| crystal | case | functional | remark | result |
|---|---|---|---|---|
| AlP (space group F-43m) doped with 7.6×10²⁰ cm⁻³ Si occupying 3.12% of the Al sublattice | periodic array of neutral dopants, at the undoped r2SCAN lattice, no spin-orbit coupling | LAK on r2SCAN geometries | not checked against measurements | band velocity renormalization v/v_undoped at the Fermi surface (corrected for Brillouin-zone folding) 0.94; spectral weight of the band crossing EF after unfolding 89 %; Si-derived fraction of the band at the Fermi level EF 7.1 %; site-projected band weight at the Fermi surface (replaced atom, before doping) 1.7 % |
| InP (space group F-43m) doped with 6.1×10²⁰ cm⁻³ Tl occupying 3.12% of the In sublattice | periodic array of neutral dopants, at the undoped r2SCAN+rVV10 lattice, no spin-orbit coupling | LAK on r2SCAN geometries | not checked against measurements | CB group velocity divided by that of the pristine host, corrected for supercell folding and taken at the level one electron per impurity atom would reach 0.97; Bloch spectral weight of the unfolded CB where EF would lie if each dopant donated one electron 96 %; contribution of thallium orbitals to the conduction band at the hypothetical Fermi surface for one electron per dopant 7.0 %; pre-doping CB weight on the replaced atom at EF for 1 e⁻ per dopant 1.9 % |
| silicon-doped cubic SrTiO₃ (space group Pm-3m), 12.5% Ti-site substitution, 2.1×10²¹ cm⁻³ | periodic array of neutral dopants, at the undoped r2SCAN lattice, no spin-orbit coupling | DFT-r2SCAN | not checked against measurements | CB group velocity divided by that of the pristine host, corrected for supercell folding and taken at the level one electron per impurity atom would reach 0.93; Bloch spectral weight of the unfolded CB where EF would lie if each dopant donated one electron 90 %; contribution of silicon orbitals to the conduction band at the hypothetical Fermi surface for one electron per dopant 0.1 %; pre-doping CB weight on the replaced atom at EF for 1 e⁻ per dopant 12 % |
| AlAs (F-43m) with Si on 3.12% of the Al sites (6.8×10²⁰ cm⁻³) | periodic array of neutral dopants, at the undoped r2SCAN lattice, no spin-orbit coupling | DFT-r2SCAN | not checked against measurements | band velocity renormalization v/v_undoped at the Fermi surface (corrected for Brillouin-zone folding) 0.90; spectral weight of the band crossing EF after unfolding 85 %; Si-derived fraction of the band at the Fermi level EF 10 %; site-projected band weight at the Fermi surface (replaced atom, before doping) 1.8 % |
| S-doped 2H-MoSe₂ (P63/mmc) with 1% of Se sites substituted (3.2×10²⁰ cm⁻³) | bulk layered crystal, periodic array of neutral dopants, at the undoped r2SCAN+rVV10 lattice, no spin-orbit coupling | r2SCAN on r2SCAN+rVV10 geometries | not checked against measurements | CB group velocity divided by that of the pristine host, corrected for supercell folding and taken at the level one electron per impurity atom would reach 0.99; Bloch spectral weight of the unfolded CB where EF would lie if each dopant donated one electron 100 %; contribution of sulfur orbitals to the conduction band at the hypothetical Fermi surface for one electron per dopant 0.2 %; pre-doping CB weight on the replaced atom at EF for 1 e⁻ per dopant 0.2 % |
| H-doped ZnO (P63mc, 1.39% of O sites substituted, 5.9×10²⁰ cm⁻³) | periodic array of neutral dopants, at the undoped r2SCAN lattice, no spin-orbit coupling | TASK on r2SCAN geometries | not checked against measurements | band velocity renormalization v/v_undoped at the Fermi surface (corrected for Brillouin-zone folding) 0.92; spectral weight of the band crossing EF after unfolding 93 %; H-derived fraction of the band at the Fermi level EF 0.5 %; site-projected band weight at the Fermi surface (replaced atom, before doping) 0.7 % |
| GaP (space group F-43m) doped with 7.7×10²⁰ cm⁻³ Tl occupying 3.12% of the Ga sublattice | periodic array of neutral dopants, at the undoped r2SCAN lattice, no spin-orbit coupling | LAK on r2SCAN geometries | not checked against measurements | CB group velocity divided by that of the pristine host, corrected for supercell folding and taken at the level one electron per impurity atom would reach 0.99; Bloch spectral weight of the unfolded CB where EF would lie if each dopant donated one electron 94 %; contribution of thallium orbitals to the conduction band at the hypothetical Fermi surface for one electron per dopant 4.3 %; pre-doping CB weight on the replaced atom at EF for 1 e⁻ per dopant 1.9 % |
| ZnTe (space group F-43m) doped with 5.6×10²⁰ cm⁻³ Na occupying 3.12% of the Zn sublattice | periodic array of neutral dopants, at the undoped r2SCAN+rVV10 lattice, no spin-orbit coupling | LAK on r2SCAN geometries | not checked against measurements | band velocity renormalization v/v_undoped at the Fermi surface (corrected for Brillouin-zone folding) 0.92; spectral weight of the band crossing EF after unfolding 89 %; Na-derived fraction of the band at the Fermi level EF 0.2 %; site-projected band weight at the Fermi surface (replaced atom, before doping) 0.6 % |